reaction CoCp(CO)2* → CoCp(CO)* + CO* on Co/Si-terminated CoSi(100) precovered with 6.4 Cl per nm², in-plane cell area 1.56 nm² | rev-vdW-DF2 (remark: the barrier may be too high, as the path starts above the reactants' lowest state) | Co-C separation at the saddle point for the dissociating bond: 3.15 angstrom | magnitude of the imaginary frequency at the transition state in the rigid-slab approximation: 15 cm^-1 | Q_ads^TS (Bader, net): 0.01 e | ΔZPE‡ (forward): -0.03 eV
the reaction Co(CH3N(CH2)CH2CH2N(CH3)CH3)* → Co* + CH3N(CH2)CH2CH2N(CH3)CH3* on Co/Si-terminated CoSi2(110) | rev-vdW-DF2 (remark: an earlier saddle may be higher) | Co-C separation at the saddle point for the dissociating bond: 2.43 angstrom | magnitude of the imaginary frequency at the transition state in the rigid-slab approximation: 86 cm^-1 | Q_ads^TS (Bader, net): -0.23 e | ΔZPE‡ (forward): -0.04 eV